MgInBr3(100) surface (Pnma); r2SCAN+rVV10; surface energy 0.27 J/m2
Hf2AgCd (P4mm); r2SCAN meta-GGA; calculated band gap 0.00 eV
GaSeCl (Pnnm); HSE06 hybrid DFT; calculated least direct gap 3.72 eV
Cu3Ga3Te4Se2 (C2), substitutional Cr impurity at the Cu site; r2SCAN+rVV10, against HSE06's band edges; defect's donor level, below the conduction-band bottom 0.77 eV; defect's deepest level, from the nearer band edge 0.54 eV; peak of the defect's emission 0.67 eV; defect's classical barrier to capture 1.14 eV
alpha-silver metavanadate (C2/c); r2SCAN meta-GGA; net moment 0.00 μB/atom
Sr2SiS4 (P21/m); r2SCAN meta-GGA; density-of-states mass of the electrons 1.02 mₑ; density-of-states mass of the holes 2.28 mₑ; electrons' least distance to the next band, among the states near their edge 0.37 eV; electron mass in the lightest direction 0.58 mₑ; electron mass in the heaviest direction 1.61 mₑ; distance from the electrons' edge to the other spin's 0.00 eV
FeCo3B4(012) surface (Pm); r2SCAN meta-GGA; surface energy 2.22 J/m2
Ba4(CN2)N2 (Pnma), Cu interstitial; r2SCAN meta-GGA; volume that one added Cu atom takes up 11.2 Å³; change of the cell's net moment with one Cu atom added 0.00 μB
Ti3Fe (Immm); r2SCAN meta-GGA; net moment 0.12 μB/atom
HfZr4N (C2/c), interstitial H; r2SCAN meta-GGA; binding energy of one added H atom 0.86 eV; volume that one added H atom takes up 3.0 Å³; change of the cell's net moment with one H atom added 0.00 μB
Mg2SnS4 (Pnma); r2SCAN meta-GGA; volume 21.9 Å³/atom
Sc6AsS3 (P21/m); r2SCAN meta-GGA; volume 19.7 Å³/atom